First-principles data

| Formula | Space group | System | Functional | Remark | Result |
|---|---|---|---|---|---|
| oxidation of the Ge-Ge bond in the Ge(OH)3-GeH3 cluster (a model for germanium) by CH3C(O)OOH in the presence of HF in aqueous medium | - | nonconcerted oxidation, 3 additional explicit H₂O, 1 M preformed etchant complex | ωB97M-V/C-PCM//B3LYP-D4 | this method missed its lab check | Gibbs energy ΔG at 25 °C of the third intermediate (an adduct) referenced to infinitely separated reactants 32.6 kJ mol⁻¹; Gibbs energy of the fourth transition state relative to the separated reactants (Ge-O forms, Ge-Ge breaks, O-O breaks and H transfer, 25 °C) 92.5 kJ/mol; relative Gibbs energy of the post-reaction complex (25 °C, separated reactants as zero) -369.0 kJ mol⁻¹ |
| SiH2I2(ads) → SiHI2(ads) + H(ads) on NiSi2(111) (Si termination, Ni precoverage 15.6 nm⁻²) | - | lateral cell area: 1.15 nm² | rev-vdW-DF2 | this method missed its lab check on clean surfaces' barriers; it binds differently on the clean surface | ΔE_a,app (covered − clean), with gas-phase reference states -2.71 eV |
| reaction Hf(HCl)CpNCl2* → HfCpNCl2* + HCl* on Hf/N-terminated HfN(100) | - | - | harmonic transition-state theory on rev-vdW-DF2 | this method missed its lab check on barriers; an adsorbate's ring lies on the surface, and has nearly left its metal; freeing the products takes more than this barrier; only an estimate, as no saddle converged; a reactant or product has no intact minimum | log10 k_fwd (s⁻¹) at 200 °C 10.5; log10 k_fwd (s⁻¹) at 300 °C 10.8; log10 k_fwd (s⁻¹) at 400 °C 11.0 |
| amorphous oxide of Ga and Zn in the atomic ratio 5:1 | - | Ga atom (bonded to 4 O; 3.41 Å from the defect) at an O vacancy holding two H (charge +2; as one H on metal and a hydroxyl; the missing O was bonded to 2 Ga and 1 Zn; nearest metals Ga at 1.8 Å, Ga at 2.1 Å, Zn at 2.5 Å, Ga at 2.9 Å and Ga at 3.1 Å) | LAK on r2SCAN geometries | such values missed their lab check; a learned potential made the glass; the sign means little, as η is near 1 | gallium-71 quadrupolar coupling C_Q -23.0 MHz |
| gaseous MgCp(SiMe3) | - | name: (cyclopentadienyl)(trimethylsilyl)magnesium | PBE0-D3(BJ)//ωB97X-D3(BJ) | not checked against measurements | first vertical ionization energy 7.77 eV; IE_ad 7.08 eV |
| wurtzite CdS (P6₃mc) in which 1.39% of the S sites hold Cl, a dopant density of 2.8×10²⁰ cm⁻³ | - | regular array of uncharged dopant atoms, r2SCAN+rVV10-optimized cell of the undoped host, spin-orbit effects omitted | LAK on r2SCAN geometries | the same calculation in HSE06 missed its lab check | increase in the optical gap ΔE_g,opt (undoped host, rigid bands, equal electron density) 0.715 eV; rigid-band conductivity effective mass of the pure host at the same free-electron density 0.317 mₑ; unscreened intraband plasma energy ħω_p of the dopant-free host with the Fermi level rigidly shifted to the same electron density 1.10 eV |
| silicon | - | C-Zn pair (C(i)–Zn(Si)), N↑ − N↓ equivalent to 0 μB at q = 0 and 1 μB at q = -1, higher-lying local minimum at q = 0 | r2SCAN | the same atoms are lower as another defect; this method missed its lab check | ε(0/1-) − E_v 0.37 eV; E_c − ε(0/1-) 0.41 eV |
| cubic tungsten | Pm-3n | La diffusion via vacancies, substituting for W, as a complex with a vacant W site | r2SCAN | - | Q_B(La, TS) from Bader charge analysis 0.71 e; local magnetic moment on La in the transition state 0 μB; relaxation volume at the saddle point 4.7 Å^3; nearest lanthanum-tungsten distance at the transition state 2.56 angstrom |
| gaseous SiI3 | - | name: triiodosilyl radical | binary-encounter-Bethe (BEB) theory on G0W0 levels//ωB97X-D3(BJ) | not checked against measurements | electron-impact ionisation rate coefficient for Maxwellian electrons at kT = 2 eV 1.2e-15 m³/s; electron-impact ionisation rate coefficient for Maxwellian electrons at kT = 3 eV 8.3e-15 m³/s; electron-impact ionisation rate coefficient for Maxwellian electrons at kT = 5 eV 4.5e-14 m³/s; electron-impact ionisation rate coefficient for Maxwellian electrons at kT = 10 eV 1.9e-13 m³/s |
| magnesium oxide | - | Sc-B pair (Sc(Mg)–B(Mg)), charge +1, Cs symmetry, local vibrational mode: the 2nd highest of 3 | r2SCAN | its lab check passed, but had no case like this | harmonic vibrational wavenumber 775 cm^-1; harmonic wavenumber ν̃ after ¹¹B → ¹⁰B isotope substitution of the defect boron atom 797 cm^-1 |
| 4H-SiC (11-20), clean | - | B atom (in BCl2; bonded to 2 Cl, and to C of the surface) of reacted BCl3 (split into BCl2 (on C and Si) and Cl (on Si)), adsorbate coverage of 0.93 per nm² | r2SCAN ΔSCF on r2SCAN+rVV10 geometries | not checked against measurements; other products may be lower | initial-state B 1s chemical shift referenced to B bonded to 3 Cl atoms in the free BCl3 molecule 0.02 eV |
| hydroxylated hexagonal La2O3(0001) at a coverage of 10.0 OH per nm² | - | band of the O-H stretch of weakly hydrogen-bonded OH bonded to two La (one mode per cell) at the reacting site before the step O-H* + MoO2Cl2 → O-MoO2Cl* + HCl, A_cell = 1.2 nm² | rev-vdW-DF2 | not checked against measurements; one of several forms of this termination | infrared band strength per cell for out-of-plane polarisation 0.0 km/mol |
| amorphous oxide of In and Ga in the atomic ratio 1:1 | - | O atom (bonded to 2 In and 2 Ga at 1.88 to 2.43 Å), no defects, quench #6 | r2SCAN with semicore states | such values missed their lab check; a learned potential made the glass | nuclear quadrupole coupling constant C_Q of ¹⁷O -3.86 MHz |
| H/Ge(111) at 1 ML coverage (one H atop each surface Ge) | - | band of the symmetric C-H stretch of CH3 bonded to N (6 modes per cell) at the reacting site after the step Ge-H* + Hf(NMe2)4 → Ge-Hf(NMe2)3* + HNMe2, A_cell = 1.2 nm² | PBEsol | the product may have lower forms | harmonic freq. (intensity-weighted avg.) 2880 cm^-1 |
| (101) surface of α-cristobalite SiO2 with 4.9 Q³ silanols/nm² | - | band of the O-H stretch of OH bonded to Hf (the 2nd highest in wavenumber of 3 such; one mode per cell) at the reacting site before the step Hf-O-H* + AlMe3 → Hf-O-AlMe2* + CH4 (earlier: HfCl4 binds at O-H and loses Cl as HCl, then H2O replaces the grafted group's Cl with OH, releasing HCl (three times)), A_cell = 1.6 nm² | PBEsol | not checked against measurements | infrared band strength per cell for out-of-plane polarisation 0.8 km/mol |
| In at the Σ7 (321)[-111] symmetric tilt grain boundary in fcc Cu | - | substituting on the most open Cu site, one solute atom per 0.96 nm² | r2SCAN | this method missed its lab check | segregation energy from substitutional solution in bulk copper (negative when the solute is bound) -0.77 eV |
| amorphous In-Ga oxide (In:Ga = 3:1) | - | In atom (neighbours O at 2.10, 2.10, 2.22, 2.34 and 2.43 Å; H at 1.82 Å; nearest metal In at 3.23 Å; 1.82 Å from the defect) at interstitial H (charge -1; as H on metal; nearest metals In at 1.8 Å, In at 1.9 Å, Ga at 2.8 Å, In at 3.1 Å and In at 3.4 Å) | HSE06 ΔSCF on r2SCAN geometries | not checked against measurements; a learned potential made the glass; usually not the lowest form at this charge; without the cell's charged background, about 0.2 eV higher per unit of positive charge | In 3d BE shift vs. mean In BE of the defect-free film -0.12 eV |
| gaseous TaF5(NHMe2) | - | name: (dimethylamine)pentafluorotantalum | binary-encounter-Bethe (BEB) theory on G0W0 levels//ωB97X-D3(BJ) | not checked against measurements | maximum total ionisation cross section by electron impact 17.4 Å²; electron energy at which the ionization cross section peaks 100 eV |
| hydroxyl-covered wurtzite-type ZnO(0001) bearing 5.6 bridge-bonded OH groups per square nanometer | - | C atom (in C3H10NOSn; bonded to 3 H and Sn) of the adsorbed product of the step O-SnMe(NMe2)2* + H2O → O-SnMe(NMe2)(OH)* + HNMe2 (earlier: SnMe(NMe2)3 binds at O-H and loses NMe2 as HNMe2), adsorbate coverage of 0.92 per nm² | HSE06 ΔSCF on r2SCAN+rVV10 geometries | its lab check passed, but had no case like this; the slab has an unscreened polarization field; the slab's own field lowers the top's lines by roughly 0.2 eV against the substrate's; the product may have lower forms | E_B(C 1s) (adsorbate-free surface E_vac = 0, calibrated to one experimental line) 287.81 eV |
| reaction Co(tmeda)Cl2* → Co(tmeda)Cl* + Cl* on Co/Si-terminated CoSi(100) precovered with 14.1 Si per nm² | - | 1.56 nm² cell, tmeda: tetramethylethylenediamine | r2SCAN+rVV10//rev-vdW-DF2 | the same calculation in rev-vdW-DF2 missed its lab check on clean surfaces' barriers; the surface itself rearranges; the energy of spin polarization is rev-vdW-DF2's; the slab's lower magnetic state isn't used | TS energy vs. gas-phase reactant -1.38 eV |
| a shorted capacitor of polar (Pca21) Hf0.5Zr0.5O2 (111) between Ir(111) electrodes | - | 6 cation planes thick, ordered alloy, fcc Ir strained to fit the film, abrupt single-domain model, polarization counted from cubic fluorite, with 1/2 O removed for each outermost cation at its top interface, polarized toward the top interface | r2SCAN+rVV10 | not checked against measurements; includes any change in the interface's reconstruction | energy relative to the stoichiometric interface (O2 reference at 0 K, uncorrected) 3.21 eV per O removed |
| β-Si3N4(0001) with 6.0 NH2 and 6.0 NH per nm² | - | surface N atom (bonded to 2 H and Si, and to Hf of the adsorbate; donating an H bond to N; level with the adsorbate-free surface's top heavy atom; one of 2 alike) beside the adsorbed product of the step Hf-N-H* + TiCl4 → Hf-N-TiCl3* + HCl (earlier: HfCl4 binds at N-H and loses Cl as HCl, then NH3 replaces the grafted group's Cl with NH2, releasing HCl (three times)), coverage 0.67 per nm² | r2SCAN on r2SCAN+rVV10 geometries | the product may have lower forms | Q_Bader of N (ground state) -1.65 e; net Bader charge of the core-ionized nitrogen atom, core-hole charge included -1.45 e; initial-state ΔBE(N 1s) range across like atoms (max − min) 0.29 eV |
| amorphous Ga2O3 | - | Ga atom (with a share of the trapped electrons; neighbours O at 1.89, 1.92 and 2.08 Å; nearest metal Ga at 2.54 Å; 1.28 Å from the defect) at an O vacancy with one H 2.9 Å away (charge -1; as H on metal; the missing O was bonded to 3 Ga; the metals nearest to the vacant site are Ga at 1.3 Å, Ga at 1.6 Å, Ga at 2.6 Å, Ga at 3.5 Å and Ga at 3.5 Å) | HSE06 ΔSCF on r2SCAN geometries | not checked against measurements; a learned potential made the glass; metals trap two of the electrons; without the cell's charged background, about 0.2 eV higher per unit of positive charge | Ga 2p BE shift vs. mean Ga BE of the defect-free film -0.42 eV |
| homogeneous gas-phase protolytic reaction between W(OH)2Br3 and H2O producing W(OH)3Br2 and HBr | - | - | ωB97X-D3(BJ) | - | molar activation entropy from infinitely separated reactants along the doublet reaction path at 1 bar and 298 K -157.8 J/(mol K); ZPVE term in the enthalpy barrier for the doublet channel with respect to infinitely separated reactants -5.8 kJ mol⁻¹ |
| pristine monoclinic HfO2(001) | - | surface O atom (bonded to 4 Hf; 2.9 Å below the adsorbate-free surface's top heavy atom) beside reacted B2H6 (split into BH2 (on Hf and O) and BH4 (on Hf)), adsorbate coverage of 0.95 per nm² | PBEsol ΔSCF on r2SCAN+rVV10 geometries | its lab check passed, but had no case like this; the surface is metastable, as it has a lower form; other products may be lower | E_B(O 1s) (adsorbate-free surface E_vac = 0, calibrated to one experimental line) 536.02 eV; O 1s relative binding energy (substrate line set to zero) -0.16 eV |
| Zn-substituted perovskite SrZrO3 (1 Zn on Sr sites per 8 formula units) | - | stress-free, space group Pm | r2SCAN+rVV10 | not checked against measurements | greatest distance of any O atom from its ideal site 0.83 angstrom |
| orthorhombic rhodium silicide | Pnma | Ge at the Si position | optB86b-vdW on r2SCAN geometries | not checked against measurements | Ge impurity formation energy, referenced to bulk Ge and bulk Si 0.57 eV |
| RhAl(110)/SiO2(0001) coincidence interface (α-quartz, O-terminated), Ti on Al site | - | areal solute density 1/1.25 nm⁻², commensurate 10:6 surface cells, θ = 0°, ε(SiO2) = 0.9%, -1.1% | r2SCAN | this method missed its lab check; an idealized interface, with no sites tried inside the SiO2; the partner has distorted; the conductor would break within itself first; the fracture surfaces are metastable; the bare oxygen-rich face may have a lower form | Rice-Wang ΔW_sep per solute, solute retained on the cleaved RhAl surface (< 0 embrittling) 0.54 eV; change in interfacial work of separation ΔW_sep per area, solute on the RhAl side after fracture 0.07 J m⁻² |
| solid Re(C13H19)(CO)2 (C13H19 has SMILES C=CCCc1c(C)c(C)c(C)[c-]1C) | - | molecular crystal, space group P21/c, Z = 4 in the primitive cell | rev-vdW-DF2 | this method missed its lab check on differences between like compounds; this functional's sublimation energies depend on the pseudopotentials | magnitude of the static lattice energy (vibrations neglected) 120.2 kJ mol⁻¹; enthalpy of sublimation at 298 K, estimated as the static sublimation energy minus 2RT 115.3 kJ mol⁻¹; crystal dissociation energy into unrelaxed monomers 122.7 kJ mol⁻¹; energy change on relaxing an isolated molecule from its crystal geometry -2.4 kJ mol⁻¹ |
| gas-phase adduct of CoCl2 with SiH2Cl2 preceding the silylation step that forms Co(SiHCl2)Cl and HCl | - | total spin 3/2 | PBE0-D3(BJ)//ωB97X-D3(BJ) | not checked against measurements | enthalpy change from the free reactants at 298 K -40.7 kJ mol⁻¹ |
| cleavage of the Si–O bond by H3PO4 in water for the Si(OSiH3)F2-OSiH3 cluster model of SiO2 | - | 2 additional explicit H₂O, etchant at 1 mol L⁻¹, associative reaction path | r2SCAN-D4/SMD//B3LYP-D4 | this method missed its lab check; in ωB97M-V/SMD it lies below a neighboring minimum, so is no barrier from that side | relative Gibbs energy of TS1 (Si-O formation, 25 °C, separated reactants taken as zero) 25.6 kJ mol⁻¹; Gibbs free energy change from the isolated reactants to the second transition state (hydrogen transfer) at 25 °C 44.1 kJ mol⁻¹ |
| the gas-phase ion-pair formation e⁻ + WCl5(OtBu) → WCl4(OtBu)⁺ + Cl⁻ + e⁻ | - | - | ωB97M-V//ωB97X-D3(BJ) | not checked against measurements | thermochemical reaction threshold ΔE(0 K) 6.46 eV |